Calculated properties

crystal, symmetry, functional, remark, result
tetragonal BaMnRhP2, #119, r2SCAN, -, lowest ω_opt(Γ) (< 0 if imaginary) 84.67 1/cm
rhombohedral Ag4LiI5, #166, PBEsol, -, conduction-band effective mass 0.31 m₀
tetragonal Sc2MnAuC, #123, HSE06, not the ground state, elastic stiffness constant C13 58.29 GPa; elastic stiffness constant C33 223.1 GPa; elastic stiffness constant C44 68.30 GPa; largest local magnetic moment (spin contribution) 3.663 μB; polycrystalline Poisson's ratio ν (Hill average) 0.227; polycrystalline longitudinal sound velocity 5.504 km/s
tetragonal VRu, #129, r2SCAN, -, ρλ figure of merit for basal-plane transport 6.354 10⁻¹⁶ Ω m²; ρ0 × λ (∥ c) 13.60 10⁻¹⁶ Ω m²